First-principles data

Within r2SCAN, La₂Ag₃Ga₄Al (P4̄m2) is found to have an interband contribution to ε2 at 3 eV of 12 and an interband contribution to ε2 at 5 eV of 6.9.

Within r2SCAN, Sr2Au6SnSi (Pmmn) is found to have an average partial charge on strontium by Bader partitioning of 1.51 e, an average partial charge on gold by Bader partitioning of -0.76 e, an average partial charge on tin by Bader partitioning of 0.54 e and an average partial charge on silicon by Bader partitioning of 1.03 e.